Formula	Symmetry	System	Functional	Result	experiment
HfN₂OZr	Cm, #8	(010)-plane biaxial strain: +4.5%, cell clamped out of plane	LDA	mh* (harmonic average over directions) 1.043 m0	-
GeSiO4	P21	-	PBE	heat of formation -2.1 eV atom⁻¹	-
lonsdaleite (carbon)	P6₃/mmc, #194	(0001) biaxial strain, ε = +1.6%	PBE0@PBE	computed E_gap 5.2 eV	unstrained C (phase not stated): band gap = 5.4 eV
HfTaMo2	P4/mmm	on the lattice of TiTaMo2	PBE	electronic density of states near the Fermi level (within about 0.2 eV) 1.021 states/eV per atom; Fermi velocity averaged over the Fermi surface 5.417 10⁵ m/s	-
AlNi₆Ru	P4/mmm, #123	-	PBEsol	net magnetic moment μ 0.4 μ_B/atom	-
S₃SeSn₂	P3m1, #156	(0001) biaxial strain, ε = +1.5%	PET-OMAD-S+D3(BJ) (machine-learned potential)	strain-induced change in total energy 4.184 meV/atom; mean biaxial stress (tension positive) 1.976 GPa	-
Pb2ZrTiO6	Pmm2	-	PBE	heat of formation -2.4 eV atom⁻¹	-
Co₁₁Si₅V₄	R3̄m, #166	-	PBE	volume 11 Å³ per atom	-
As₄Cd₃Zn₃	P4̄2m, #111	-	PET-OMat-S (machine-learned potential)	lowest zone-centre optic mode frequency (negative when imaginary) -29.77 1/cm	-
O₆Pb₂SnTi	Fm3̄m, #225	-	PBEsol	unit cell dimension a 7.992 angstrom; density 8.808 g cm⁻³; mean nearest-neighbour distance 2.134 angstrom; min. Pb–1NN distance 2.826 angstrom; longest Pb–X distance (X = first-shell neighbor) 2.826 angstrom	-
HfS₂ (hafnium disulfide)	Pca2₁, #29	-	HSE06	computed E_gap 2.0 eV	HfS2 (P-3m1): band gap = 2.0 eV (indirect)
CeCo₂GeSi	I4mm, #107	-	MACE-MPA-0 (machine-learned potential)	volume 16 Å³ per atom	-